Calculated properties

## Cu native-oxide surrogate, Cu2O(100) with 5.6 bridging OH per square nanometer, bis(ethylcyclopentadienyl)ruthenium adsorbed on a full inhibitor layer of (dimethylamino)trimethylsilane (bound by SiMe3(NMe2) + H* → SiC3H9* + C2H7N; 2.8 per nm²), less one molecule per cell,, slab cell with a surface area of 1.43 nm²
rev-vdW-DF2//r2SCAN+rVV10 results
remark: not checked against measurements
E_ads of the molecule (negative = bound): -0.73 eV

## diamond-cubic Ge, substitutional Cr atom (Cr_Ge), lowest-energy configuration for each charge state
HSE06 results
ΔE^f (q = 0, hydrostatic, ΔV/V0 = -1.5%): 25 meV
ΔE^f (q = 0, hydrostatic, ΔV/V0 = +1.5%): -26 meV
ΔEf at -2% biaxial strain in the (001) plane, lowest-energy defect orientation, q = 0: 16 meV
ΔEf at +2% biaxial strain in the (001) plane, lowest-energy defect orientation, q = 0: -70 meV
change in defect formation energy at -1% strain under uniaxial stress along [110] for charge state 0, most favorable orientation: 7 meV
change in defect formation energy at +1% strain under uniaxial stress along [110] for charge state 0, most favorable orientation: -14 meV

## amorphous 1:1:4 indium-gallium-zinc oxide, O atom (bonded to 3 In and 1 Zn; 3.75 Å from the defect) at interstitial H (charge -1; as a hydroxyl; nearest metals Ga at 2.5 Å, In at 2.5 Å, In at 2.6 Å, In at 2.7 Å and Zn at 2.8 Å)
LAK on r2SCAN geometries results
remark: such values missed their lab check; a learned potential made the glass; it may ionize in a larger cell; metals trap two of the electrons, and in HSE06 such forms are almost never as stable as charge +1; includes a lasting rearrangement of the glass
C_Q (e²qQ/h) of ¹⁷O: -1.89 MHz

## Al2O3, O recoil, corundum-type, 4-fold Al coordination, 190-atom cell, T = 0 K, launched along [-0.2 -0.8 1 -0.17] at 61° to the vector to a bonded neighbor, aimed to pass 0.9 Å from the Al atom 3.1 Å ahead
r2SCAN molecular dynamics results
largest single-atom E_kin excluding the struck atom, following a recoil of 11.9 eV: 1.1 eV
largest single-atom E_kin excluding the struck atom, following a recoil of 14.3 eV: 1.6 eV
largest single-atom E_kin excluding the struck atom, following a recoil of 17.2 eV: 2.2 eV
largest single-atom E_kin excluding the struck atom, following a recoil of 20.6 eV: 2.6 eV
largest single-atom E_kin excluding the struck atom, following a recoil of 22.6 eV: 2.6 eV
largest single-atom E_kin excluding the struck atom, following a recoil of 24.8 eV: 2.4 eV

## HF adsorption on fluorinated bixbyite In2O3(111), bridging F coverage 3.4 nm⁻², molecular adsorbate, areal density 0.56 nm⁻²
ωB97M-V//r2SCAN+rVV10 results
remark: not checked against measurements; partly dissociated, with a bond stretched by over 18%; at best metastable, as a reacted form is lower in r2SCAN+rVV10; a bond of the surface opens
adsorption energy (negative if bound): -1.04 eV

## bare Ru(0001) vs. a-SiO2 (4.1 OH/nm²), initial uptake of tricarbonyl(trimethylenemethane)ruthenium after the inhibitor acetic acid (100 Pa; a layer with a one-molecule gap in each cell wherever it stays), precursor gas at 10 Pa
transition-state theory on rev-vdW-DF2//r2SCAN+rVV10 (no better than guessing on published processes) results
remark: this method missed its lab check on sticking probabilities; first steps on ideal surfaces, not a film's selectivity; one patch of a glass that a learned potential made; the limits are for a further step that takes 1 s or no time; the reference surface relaxed to a lower form; the slab has a lower form; this approach missed its lab check on selectivity; uptake on Ru(0001) is rough
lower bound on the base-10 logarithm of the uptake rate on Ru(0001) relative to SiO2 at 150 °C: -11.7
log10(uptake rate on Ru(0001) / uptake rate on SiO2) at 150 °C, upper limit: -10.2

## adsorbed layer of Cl atoms on Si-terminated Mo3Si(110), lateral cell area: 1.35 nm²
rev-vdW-DF2 results
remark: the surface itself rearranges
work function at a coverage of 10.3 per nm²: 5.43 eV
average QTAIM (Bader) charge per adsorbate at 10.3 nm⁻²: -0.64 e
work function at a coverage of 11.8 per nm²: 5.46 eV
average QTAIM (Bader) charge per adsorbate at 11.8 nm⁻²: -0.62 e

## aqueous cleavage of the Si-C bond of Si(OH)3-CH2NH2 (a cluster model of a low-k film, as made or after a plasma) by water, 3 additional explicit water molecules, pure water, associative mechanism
PBE0-D3(BJ)/SMD//B3LYP-D4 results
remark: this method missed its lab check
complexation free energy at 25 °C (reactant complex minus separated reactants): -5.1 kJ/mol
Gibbs free energy change at 25 °C from the separated reactants to transition state 1 (Si-O bond-forming step): 45.9 kJ/mol
G_rel of the intermediate (adduct, 25 °C, separated reactants as reference): 21.9 kJ/mol
ΔG_TS2 relative to the free reactants (Si-C breaking with H transfer, T = 25 °C): 101.5 kJ/mol
relative free energy of the product complex (PC) at 25 °C, with the sum of the isolated reactants set to zero: -108.3 kJ/mol

## a single Co adatom on Co(0001) with Mg in a quarter of its top layer
RPBE results
remark: not checked against measurements; the added element's arrangement is assumed
activation energy for adatom hopping along the easiest direction: 1.048 eV
E_exch, barrier for swapping with a top-layer atom: 1.383 eV

## SiF4-adsorbed hydroxylated m-ZrO2 (-111) surface, 4.5 bridging OH groups/nm², molecular adsorbate, areal density 0.75 nm⁻²
r2SCAN+rVV10 results
remark: a bond of the surface opens
d_min(F_ads-Zr_surf): 2.20 angstrom
d_min(Si_ads-O_surf): 1.78 angstrom
shortest H···F hydrogen-bond distance (surface O-H donor): 1.67 angstrom
largest Si-F bond length change, adsorbed minus free molecule: 0.211 angstrom

## gaseous GeMe3(vinyl)⁺, doublet, cation of: trimethyl(vinyl)germane
ωB97X-D3(BJ) results
energy of zero-point vibrations: 4.084 eV

## CCHCCHCHO/Ru(0001)
optB88-vdW//rev-vdW-DF2 results
remark: the same calculation in rev-vdW-DF2 missed its lab check
formation energy (gas-phase references: CH4, H2O, H2): 4.66 eV

## bis(N,N'-diisopropylacetamidinato)nickel adsorbed on α-cristobalite SiO2(101) with 4.9 single silanols per nm², molecular adsorbate, areal density 0.61 nm⁻²
rev-vdW-DF2//r2SCAN+rVV10 results
remark: the same calculation in r2SCAN+rVV10 missed its lab check
adsorption energy (negative if bound): -1.82 eV

## AlHI2 adsorbate on Al-terminated γ-TiAl (110)
RPBE//rev-vdW-DF2 results
remark: the same calculation in rev-vdW-DF2 missed its lab check on binding energies
Gibbs adsorption energy within the harmonic approximation at 200 °C and 10 Pa: -0.17 eV
Gibbs adsorption energy within the harmonic approximation at 300 °C and 10 Pa: 0.11 eV
Gibbs adsorption energy within the harmonic approximation at 400 °C and 10 Pa: 0.38 eV

## zinc-blende AlAs, Ni interstitial (Ni_i), charge-neutral
HSE06 results
remark: rough, as an atom is too loosely held to be harmonic
on-site force constant of Ni along the softest direction: 1.4 eV/Å²
intermediate principal value of the onsite force-constant tensor Φii of the nickel atom: 5.6 eV/Å²
largest eigenvalue of the on-site force-constant matrix of Ni: 5.6 eV/Å²

## 1T-RhTe2 [P-3m1, no. 164], geometry optimized at the r²SCAN level
HSE06 + Boltzmann transport with a constant mean free path results
remark: the same calculation in r2SCAN missed its lab check; without dispersion, so weakly bound layers or chains may lie too far apart
Hall carrier concentration nH at 295 K (from the magnitude of the mean RH): 2.51 ×10²² cm⁻³
295 K Hall mobility per nm of MFP: 1.68 cm2/V·s

## SiI2OCH(CH3)2* → CH3CH(CH3)O* + SiI2* on the Si-terminated C49-TiSi2(021) surface (a < c < b)
harmonic transition-state theory on RPBE//rev-vdW-DF2 results
remark: an adsorbate has partly split
base-10 logarithm of the per-site reverse rate constant in s⁻¹ at 300 °C and unit coverages: 5.7

## Al_Hf–V_O complex at the 180° (010) domain wall in orthorhombic Pca2_1 Hf0.5Zr0.5O2, tetragonal pattern preserved, polar layers aligned, layered cation ordering along c, charge state +1, defect at (0, 0, 0) and (0.25, -0.25, -0.25) in the nonpolar parent cell, 3-fold coordinated O site, one defect per 53 Å² of wall area, wall motion with O remaining inside its cation tetrahedron
PBEsol on r2SCAN+rVV10 geometries results
remark: not checked against measurements
intrinsic domain-wall motion barrier (no defect) for the same wall area: 0.127 eV

## GaN (P63mc) with Zn on 2.78% of the Ga sites (1.2×10²¹ cm⁻³), periodic array of neutral dopants, at the undoped r2SCAN lattice, no spin-orbit coupling
LAK on r2SCAN geometries results
remark: not checked against measurements
Fermi energy measured down from the top of the valence band in the dopant-free host with as many holes and a uniform neutralizing background: 0.159 eV

## a-Si3N4 surface bearing 4.3 NH2 groups and 4.3 NH groups per nm², reaction [C6H4N3]* + MoCl5 → Cl* + [C6H4N3]MoCl4 at a full inhibitor layer of benzotriazole (bound by benzotriazole + NH2* → C6H4N3* + NH3; 3.4 per nm²), supercell area 1.16 nm², p_gas = 10 Pa
transition-state theory on optB88-vdW//r2SCAN+rVV10 results
remark: not checked against measurements; its edge-sharing tetrahedra may be unusually reactive; one patch of a glass that a learned potential made; the slab has a lower form; with estimated vibrations
log10 k in s⁻¹ for the product desorption step at 400 °C: 12.8

## the reaction CCCHCC* → CHCC* + C2* on Al-terminated θ-CuAl2(001)
harmonic transition-state theory on r2SCAN+rVV10//rev-vdW-DF2 results
remark: the same calculation in rev-vdW-DF2 missed its lab check on barriers; the surface itself rearranges
base-10 logarithm of the per-site reverse rate constant in s⁻¹ at 300 °C and unit coverages: 7.7

## amorphous SiBCN with 8 at.% H (Si28B24N54C8H10 model), one H2O molecule, solute at rest in its lowest-energy site in one amorphous cell, centred 1.89 Å from the nearest atom of the solute-free host, minimum solute–host separation r(O–B) = 1.59 Å
r2SCAN+rVV10 results
remark: the glass is a bond-switching model; for the intact gas, which may also react with the glass
q_Bader(molecule): -0.07 e
longest molecular bond length: 1.010 angstrom
maximum displacement d_max of any glass atom: 0.58 angstrom
ΔE_strain of the amorphous host: 1.12 eV

## lone Ti ad-atom on Ir(111)
r2SCAN+rVV10 results
shortest interatomic distance to Ir at the equilibrium adsorption site (lowest in energy): 2.37 angstrom
adatom z coordinate at its ground-state site, with the clean surface's topmost atom at z = 0: 1.79 angstrom
Bader charge in the ground-state adsorption site: 1.34 e
unsigned Hirshfeld spin moment of the adatom in its ground-state adsorption site: 0.00 Bohr magnetons
energy cost of moving from the fcc to the hcp hollow: -0.263 eV

## single gas-phase pair of neutral Be and Al atoms, ΔE = E_pair − ΣE_atom, lowest electronic state identified
scalar-relativistic LDA results
remark: not checked against measurements
two-body interaction energy at 0.25 Å separation: 854.4 eV
two-body interaction energy at 0.3 Å separation: 609.2 eV
two-body interaction energy at 0.35 Å separation: 443.3 eV
two-body interaction energy at 0.4 Å separation: 325.9 eV
two-body interaction energy at 0.45 Å separation: 241.8 eV
two-body interaction energy at 0.5 Å separation: 181.3 eV

## Cl at an interstitial site in amorphous In-Ga-Zn oxide (In:Ga:Zn = 3:2:1 at. ratio), Fermi level at the conduction band edge, relative to ½Cl2
HISS results
remark: a learned potential made the glass; not checked against measurements
SD of E_form over sites (charge state -1): 0.50 eV

## HfSiO4 [I41/amd], vacancy of Hf next to a vacancy of O, charge -3, spin 1/2, about Cs symmetry, nucleus: Hf with 7 O at 1.97 to 2.28 Å, 3.11 Å from the atom with the most spin
r2SCAN on HSE06 geometries results
spin density integrated over the atom's Voronoi cell: 0.042 electrons

## wurtzite GaN [P63mc, no. 186], native N interstitial next to the H interstitial (N_i–H_i), charge +1, spin 1/2, about C1 symmetry, nucleus: Ga with 4 N at 1.91 to 1.92 Å, 1.91 Å from the atom with the most spin
DD-PBE0 on HSE06 geometries results
remark: the isotropic part lacks core polarization
A_iso(⁶⁹Ga): -63.3 MHz
⁶⁹Ga anisotropic hyperfine parameter b (A∥ = a + 2b): -1.64 MHz

## amorphous Ga2O3 (a-Ga2O3), O atom (neighbours Ga at 1.85 Å (which has 4 O), Ga at 1.88 Å (5 O), Ga at 1.93 Å (3 O); 3.13 Å from the defect) at an O vacancy holding one H (charge 0; as H on metal; the missing O was bonded to 3 Ga; nearest metals Ga at 1.8 Å, Ga at 2.2 Å, Ga at 2.2 Å, Ga at 3.0 Å and Ga at 3.2 Å)
HSE06 on r2SCAN geometries results
remark: not checked against measurements; a learned potential made the glass; this form is never the stable one in HSE06
oxygen-17 isotropic hyperfine coupling (HFC): -97.0 MHz
¹⁷O HFC tensor principal value of least magnitude: -83.0 MHz
¹⁷O hyperfine tensor eigenvalue of second-largest magnitude: -84.0 MHz
¹⁷O hyperfine tensor eigenvalue of greatest magnitude: -123 MHz

## a Si dangling bond (backed by one Ge, one O and one Si) near the interface of HfO2/SiO2 on Si0.75Ge0.25(001) strained to Si, 0.6 Å into the Si0.75Ge0.25 from interface 1, the upper (001) face of Si0.75Ge0.25 against SiO2, total charge 0, reaction: among the atoms of Si-Cl + H2O, a step that breaks Si-Cl and O-H and forms Si-O, Hf-Cl and O-H
r²SCAN results
remark: one path at one site in one model; a more direct path may be much lower; only H's modes are counted, with one too many at the saddle; not checked against measurements
zero-point energy correction to the forward activation energy, with hydrogen: -0.087 eV
ZPE correction to the forward barrier (D): -0.061 eV
ΔZPE of the reverse barrier with hydrogen: -0.067 eV
ZPVE correction to the reverse reaction barrier with D: -0.047 eV
zero-point energy correction to the reaction energy, with hydrogen: -0.020 eV
ZPE correction to the reaction energy (D): -0.014 eV

## [001] symmetric tilt Σ25(430) grain boundary in fcc-Ag
PBEsol results
remark: not checked against measurements; may depend on the cell's size
work of separation, W_sep: 1.98 J/m2

## coherently strained Rh on Cu(100)
rev-vdW-DF2 results
remark: the same calculation in r2SCAN+rVV10 missed its lab check on wetting; a stack has a lower form in a 2×2 cell
energy per atom to add ML 1, referenced to strain-free bulk metal (negative if wetting): 0.54 eV
ΔEf (ML 2) per atom vs. unstrained bulk metal: 0.18 eV
first-monolayer wetting energy per unit area relative to the bulk metal (negative = wetting): 1.32 J/m2
cohesive energy per atom of the first monolayer on the substrate, including film–substrate bonding, vs. free atoms (positive = bound): 5.58 eV
energy change per atom on swapping the first monolayer with the substrate's outermost layer: -0.21 eV

## CCN* → CN* + C* on Ni/Si-terminated NiSi(111)
harmonic transition-state theory on r2SCAN+rVV10//rev-vdW-DF2 results
remark: the same calculation in rev-vdW-DF2 missed its lab check on barriers; the surface itself rearranges
base-10 logarithm of the per-site reverse rate constant in s⁻¹ at 300 °C and unit coverages: -1.3